Computed values

Formula, Space group, Case, Method, Remark, Result
AlB2-type TiB2, -, -, PBEsol+DMFT, -, maximum dynamically screened moment of a d shell in the paramagnetic state 0.044 μB; maximum short-time (τ = 0) d-shell moment 1.551 μB
SrIrNiSb2, No. 129, "(100)-oriented surface, 11.4 Å film", DFT (PBEsol), -, surface formation energy 0.86 J/m²
Rb2MnF4, No. 12, "Bi_Mn defect, 1 in 4", DFT (PBEsol), doubtful: it relaxed to a cell whose proportions differ from the given one's by over 8%, total magnetization of the cell 4 μB; highest spin magnetic moment among all atomic sites 4.497 μB
GdNi4As2, No. 136, "(001)-oriented surface, 9.3 Å film", HSE12s, doubtful: it includes the strain energy of another functional's geometry, surface formation energy 1.28 J/m²